We ran RPBE on diffusion of the pair of substitutional Ag and a vacancy on Ni sites along the Σ5 (310)[001] symmetric tilt grain boundary in CsCl-type NiAl (remark: not checked against measurements) and found that its segregation energy from the same defect in bulk NiAl (negative if bound) is -1.44 eV.